Simulation summary

* CHCHCCHCHC* → CHCCHCHC* + CH* on Co(0001): rev-vdW-DF2 (remark: not checked against measurements) reaction energy at infinite separation of the adsorbed species -0.14 eV
* amorphous 5:1:3 indium-gallium-zinc oxide, In atom (bonded to 6 O at 2.07 to 2.31 Å), defect-free, melt-quenched sample 3: LAK on r2SCAN geometries (remark: such values missed their lab check, which had only other elements; a learned potential made the glass) C_Q (e²qQ/h) of ¹¹⁵In 252 MHz
* one H2 molecule on free-standing graphene with a divacancy: rev-vdW-DF2 on r2SCAN+rVV10 geometries (remark: r2SCAN+rVV10 missed its lab check on the few such cases measured; the molecule can also react with the sheet; partly strain, at r2SCAN+rVV10's lattice constant) relative energy of the membrane-crossing TS (free gas + sheet = 0) 4.33 eV, activation energy for permeation from the physisorbed state 4.39 eV
* amorphous Al2O3 with 7.2 OH per nm², reaction C5H15N2OSi* + H* → C5H16N2OSi at a full inhibitor layer of tris(dimethylamino)(methyl)silane (bound by SiMe(NMe2)3 + H* → SiC5H15N2* + C2H7N; 1.8 per nm²), 1.11 nm² cell: HSE06-D3(BJ)//r2SCAN+rVV10 (remark: r2SCAN+rVV10 missed its lab check on layers' densities and losses; one patch of a glass that a learned potential made; the slab has a lower form) energy barrier to reaction 0.77 eV, reaction energy ΔE, products in the adsorbed state 0.69 eV, reaction energy including product desorption 2.04 eV, desorption energy of the gaseous by-product 1.35 eV
* Cl2 adsorbate on the clean (111) surface of copper, coverage 1.14 per nm², reacted: split into 2 × Cl (on Cu), 1 Cl-Cl bond opened: r2SCAN+rVV10 net atomic (Bader) charge on the original adsorbate atoms -1.08 e, work function change upon adsorption 0.15 eV
* OH-terminated amorphous SiO2 (4.1 OH nm⁻²), reaction O-H* + Ru(C6H6)(chd) → O-Ru(chd)(C6H6·H)* (Ru(C6H6)(chd) = (benzene)(1,3-cyclohexadiene)ruthenium), cell footprint 1.45 nm²: HSE06-D3(BJ)//r2SCAN+rVV10 (remark: r2SCAN+rVV10 missed its lab check on barriers; a lower path may exist; one patch of a glass that a learned potential made; the slab has a lower form) reaction barrier from the adsorbed state 2.11 eV, TS energy relative to separated reactants 0.92 eV
* NiSi (Pnma), no deviation from stoichiometry: RPBE + transition-state theory with r2SCAN vibrations (remark: the same calculation in r2SCAN missed its lab check on diffusion in compounds; a lower path may exist) activation energy for net-transport (non-tracer) diffusion of whole formula units along the c axis at 300 °C 3.03 eV, log10 of the mass-transport (not tracer) diffusion coefficient of whole formula units in cm²/s at 100 °C along the c axis -40.0, log10 of the mass-transport (not tracer) diffusion coefficient of whole formula units in cm²/s at 300 °C along the c axis -25.7, log10 of the mass-transport (not tracer) diffusion coefficient of whole formula units in cm²/s at 400 °C along the c axis -21.7
* amorphous 1:1:2 indium-gallium-zinc oxide, In atom (neighbours O at 2.15, 2.20, 2.20, 2.21, 2.22 and 2.54 Å; nearest metal Zn at 3.08 Å), defect-free, melt-quenched sample 6: r2SCAN ΔSCF (remark: not checked against measurements; a learned potential made the glass) In 3d core-level binding energy shift relative to the In average in the defect-free film 0.16 eV
* δ-Ni2Si(100) slab (cell axes b < a < c) with Ni termination and a CN adsorbate layer, 1.05 nm² of surface per periodic cell: r2SCAN+rVV10//rev-vdW-DF2 (remark: not checked against measurements; the surface itself rearranges; at best metastable in rev-vdW-DF2) Ē_f per adsorbate (θ = 9.6 nm⁻², zero of energy: CH4(g), NH3(g), H2(g)) 3.15 eV
* SiH3SiH2SiH2* → SiH3SiH2* + SiH2* on the Sc/Si-terminated ScSi(010) surface (lattice parameters c < a < b): rev-vdW-DF2 stretched Si–Si distance of the dissociating bond in the transition state 2.84 Å, rigid-slab imaginary frequency at the first-order saddle point, given as a positive number 132 cm⁻¹, Bader charge on the adsorbate in the transition state (net) -1.54 e, ZPE correction to the forward barrier -0.06 eV
* low-density amorphous InGaZnO4 (5.53 g/cm³), In atom (bonded to 4 O; 3.44 Å from the defect) at an O vacancy holding two H (charge +2; as one H on metal and a hydroxyl; the missing O was bonded to 1 In, 1 Ga and 1 Zn; nearest metals Zn at 1.9 Å, In at 2.1 Å, Ga at 2.7 Å, Zn at 3.4 Å and Zn at 3.4 Å): LAK on r2SCAN geometries (remark: such values missed their lab check, which had only other elements; a learned potential made the glass) C_Q (e²qQ/h) of ¹¹⁵In 317 MHz
* polar orthorhombic (space group No. 29) Hf0.5Zr0.5O2 co-substituted with La (6.25% of cation sites) and Si (3.12% of cation sites) plus compensating O-site vacancies (1.56% of O sites), stress-free, one Zr15Hf14La2SiO63 SQS, homogeneous ferroelectric reversal, oxygen shifting across the cation planes via the Pbcm phase: r2SCAN (remark: the same calculation in r2SCAN+rVV10 missed its lab check; includes an atom's hop to another site; real films switch at far lower fields) Ec,int from the path's maximum slope, forward direction 17.4 MV/cm, intrinsic Ec from the steepest slope of the path (backward) 15.9 MV/cm
* amorphous 2:1:1 indium-gallium-zinc oxide, O atom (bonded to 1 In and 3 Zn; 2.85 Å from the defect) at an O vacancy holding one H (charge -1; as H on metal; the missing O was bonded to 2 In and 1 Ga; nearest metals Ga at 1.5 Å, In at 1.7 Å, In at 2.3 Å, Ga at 3.8 Å and In at 3.9 Å): r2SCAN (remark: such values missed their lab check; a learned potential made the glass; metals trap two of the electrons, and in HSE06 such forms are almost never as stable as charge +1) ¹⁷O quadrupole coupling constant (C_Q) 3.58 MHz, electric field gradient asymmetry parameter 0.75
* gas-phase reaction Sr(NMe2)2 → Sr(NMe2) + NMe2: a collision-limit estimate on ωB97M-V//PBE0-D3(BJ) (remark: not checked against measurements) upper-limit estimate of log10(k∞ / s⁻¹) at T = 200 °C -8.8, upper-limit estimate of log10(k∞ / s⁻¹) at T = 300 °C -3.9, upper-limit estimate of log10(k∞ / s⁻¹) at T = 400 °C -0.5
* wurtzite ZnO with Be on 8.33% of the cation sites, (0001) film at +2% biaxial strain, one quasi-random Zn44Be4O48 cell: r2SCAN+rVV10 (remark: not checked against measurements) a-axis length 3.242 Å, lattice constant c 5.016 Å
* wurtzite AlN alloyed with In at 33.3% of the cation sites, (0001) film, εxx = εyy = -2%, single SQS cell (Al32In16N48): r2SCAN+rVV10 (remark: not checked against measurements) longitudinal wave velocity along the c axis at constant electric displacement 8.79 km/s